DFT results

aqueous cleavage of the Ge-O bond of GeH2(GeH3)-OH (a cluster model of germanium) by HF2⁻, 3 extra explicit H2O, [etchant] = 1 M, associative pathway by LC-ωPBE-D3(BJ)/SMD//B3LYP-D4 (remark: this method missed its lab check) -> Gibbs energy change ΔG for forming the prereaction complex from the separated reactants at 25 °C 21.8 kJ/mol, ΔG(separated reactants → intermediate adduct) at 25 °C 31.4 kJ/mol, Gibbs free energy change from the separated reactants to the product complex at 25 °C 12.5 kJ/mol
the aqueous cleavage of the Ge-Ge bond of Ge(GeH3)F2-GeH3 (a cluster model of germanium) by water, 3 further explicit waters, in pure water, direct path with no adduct by r2SCAN-D4/SMD//B3LYP-D4 (remark: this method missed its lab check) -> Gibbs energy change ΔG for forming the prereaction complex from the separated reactants at 25 °C 20.6 kJ/mol, Gibbs free energy of TS1 (Ge–O formation, Ge–Ge cleavage and H transfer) relative to the separated reactants at 25 °C 133.4 kJ/mol, Gibbs free energy of the intermediate (bond cleaved, new group on the central atom) relative to the separated reactants at 25 °C 121.2 kJ/mol, Gibbs free energy change from the separated reactants to the product complex at 25 °C 6.3 kJ/mol